{"formula": "Sb2TeS2", "sg": "C2/m, #12", "xc": "phonons at Γ and the response to a field (r²SCAN+rVV10)", "ħω_po [meV]": 20}
{"formula": "rock-salt strontium telluride", "xc": "the Bethe-Salpeter equation (on r²SCAN's bands, from G0W0's gap)", "calculated optical gap (first bright exciton, based on the G₀W₀ band gap) [eV]": 3.91}
{"formula": "MgZn4S5", "sg": "P3m1, #156", "xc": "r²SCAN+rVV10", "theoretical density [g cm⁻³]": 3.71, "formation energy with respect to competing phases [meV/atom]": 24, "cohesive energy [eV atom⁻¹]": 3.49}
{"formula": "Y3WO7", "sg": "Cmcm, #63", "xc": "derived from displacements and Berry phases for the dielectric response (r²SCAN+U+rVV10)", "frequency of the softest polar mode [cm-1]": 57}
{"formula": "CaCu2O4", "sg": "I4_1/a, #88", "xc": "AMSET without the carriers' screening of phonons (r²SCAN's bands fitted to HSE06's, with spin-orbit coupling)", "n-type carrier mobility at 600 K computed with AMSET [cm² V⁻¹ s⁻¹]": 7, "peak n-type thermoelectric power factor S²σ at 600 K from AMSET [μW/(cm K²)]": 8.9, "thermoelectric power from AMSET for 10¹⁹ electrons/cm³ at 600 K [μV/K]": -462, "maximum n-type thermoelectric figure of merit at 600 K for an assumed κL": 0.42, "AMSET-calculated n-type mobility at 600 K along the axis with the second-highest mobility [cm² V⁻¹ s⁻¹]": 8, "Fröhlich scattering rate for electrons in the pristine material at 600 K [per ps]": 106.2}
{"formula": "MgRhP", "sg": "P6_3/mmc, #194", "xc": "r²SCAN+rVV10", "G [GPa]": 14, "tensile modulus [GPa]": 41}
{"formula": "MnZr4(PO4)6", "sg": "R-3, #148", "xc": "r2SCAN", "E_f [eV atom⁻¹]": -2.9}
{"formula": "CdGaPS", "sg": "R3m, #160", "xc": "r2SCAN", "mean atomic volume [Å3/atom]": 22}